Calculated properties

Within GGA-PBEsol, a C dopant on a N site (C_N) (site 6 of 6) in Al1 In2 N3 in P3m1 (1-in-18 replacement) (remark: doubtful) is found to have a ΔE_sub of 3.67 eV.
A Zr dopant on a Sc site (Zr_Sc) (site 2 of 2) in Cd1 In1 Sc6 in P-6m2 (1-in-18 replacement) was studied in GGA-PBEsol, where its ΔE_sub equals 0.19 eV.
A S dopant on a Sb site (S_Sb) in CuAu-I-type GaSb0.5As0.5 (1-in-8 replacement) was studied in PBE+D3(BJ) (remark: doubtful: it includes the strain energy of another functional's geometry), where its ΔE_sub equals -0.49 eV.
Within SevenNet-0 (machine-learned potential), a W dopant on a Ti site (W_Ti) in Si3 Ti2 Zr3 in P63/mcm (1-in-8 replacement) is found to have a ΔE_sub of 0.57 eV.